First-principles data

the (30$\bar{3}$1) twin–matrix interface in WC-type WC was studied in RPBE (remark: not checked against measurements), where its separation work equals 3.86 J/m^2.